DFT results

Compound	Case	Method	Result
gaseous CrO2Cl(NH2)⁻	doublet, anion of: amidochlorodioxochromium	ωB97X-D3(BJ)	center–ligand internuclear distance R(Cr–O) 1.579 angstrom; r(Cr-Cl) 2.255 angstrom; r(Cr-N) 1.895 angstrom; Cl–Cr–N angle 97 deg; smallest Cl–Cr–O bond angle 110 deg; ∠(Cl–Cr–O)_max 113 deg
gaseous CrO2(NMe2)2	-	PBE0-D3(BJ)	Cr-O bond distance, center to ligand 1.561 angstrom; Cr-N bond distance, center to ligand 1.799 angstrom; q(Cr) of the central atom, IAO 1.39 e; QTAIM atomic charge q(Cr) at the central atom 2.06 e
gaseous CrO2Cl(NH2)	name: amidochlorodioxochromium	ωB97X-D3(BJ)	center–ligand internuclear distance R(Cr–O) 1.539 angstrom; r(Cr-Cl) 2.143 angstrom; r(Cr-N) 1.771 angstrom; Cl–Cr–N angle 110 deg; Cl–Cr–O angle 109 deg; N–Cr–O angle 109 deg
gaseous Cr(acac)3	name: tris(acetylacetonato)chromium	ωB97X-D3(BJ)	center–ligand internuclear distance R(Cr–O) 1.969 angstrom; smallest oxygen–chromium–oxygen angle 89 deg; maximum bond angle θ(O-Cr-O) 179 deg
gaseous CrOF	name: fluorooxochromium	ωB97X-D3(BJ)	r(Cr-O) 1.573 angstrom; r(Cr-F) 1.772 angstrom; F–Cr–O angle 141 deg
gaseous CrO2F2⁻	doublet, anion of: difluorodioxochromium	ωB97X-D3(BJ)	center–ligand internuclear distance R(Cr–O) 1.578 angstrom; center–ligand internuclear distance R(Cr–F) 1.800 angstrom; θ(F–Cr–F) 98 deg; F–Cr–O angle 110 deg; θ(O–Cr–O) 117 deg
gaseous Cr(OH)⁻	quintet, anion of: hydroxochromium	ωB97X-D3(BJ)	r(Cr-O) 1.887 angstrom
gaseous CrO3	-	PBE0-D3(BJ)	Cr-O bond distance, center to ligand 1.563 angstrom; q(Cr) of the central atom, IAO 1.51 e; QTAIM atomic charge q(Cr) at the central atom 2.12 e